First-principles data

According to r2SCAN+rVV10, a shorted capacitor of polar (Pca21) Hf0.5Zr0.5O2 (001) between Ti-ended TiN(111) electrodes (8 cation planes thick, ordered alloy, rock-salt TiN strained to fit the film, abrupt single-domain model, polarization counted from cubic fluorite, with Ta in place of all the outermost cations and 1/2 O added for each outermost cation at its top interface, polarized away from the top interface, planes counted from the interface that the polarization points away from) (remark: not checked against measurements; the film became distorted at an interface) has an avg. cation Bader charge, cation plane no. 7 of 2.54 e and an avg. cation Bader charge, cation plane no. 8 of 1.97 e.
According to r2SCAN+rVV10, ferroelectric orthorhombic (Pca2_1) Hf0.5Zr0.5O2(001) sandwiched between IrAl(110) electrodes under short-circuit conditions (8 cation planes thick, ordered alloy, CsCl-type IrAl strained to fit the film, abrupt single-domain model, polarization counted from cubic fluorite, polarized from bottom to top, with one O moved from the film's outermost layer into the electrode at the top interface, one per 79 Å², neutral cell, planes counted from the interface that the polarization points away from) (remark: not checked against measurements; an electrode reconstructed; the defect may be spread over several sites) has an avg. cation Bader charge, cation plane no. 7 of 2.66 e and an avg. cation Bader charge, cation plane no. 8 of 2.40 e.
At the r2SCAN+rVV10 level, ferroelectric t-BaTiO3(001) (P4mm) between (001)-oriented aluminum plates with no voltage across them (16 cation planes thick, ending in TiO2 below and BaO above, fcc Al strained to fit the film, started as one domain, polarized away from the top interface, planes counted from the interface that the polarization points away from) (remark: not checked against measurements; an electrode reconstructed) shows an avg. cation Bader charge, cation plane no. 7 of 1.56 e, an avg. cation Bader charge, cation plane no. 8 of 2.28 e, an avg. cation Bader charge, cation plane no. 9 of 1.56 e, an avg. cation Bader charge, cation plane no. 10 of 2.28 e, an avg. cation Bader charge, cation plane no. 11 of 1.56 e and an avg. cation Bader charge, cation plane no. 12 of 2.27 e.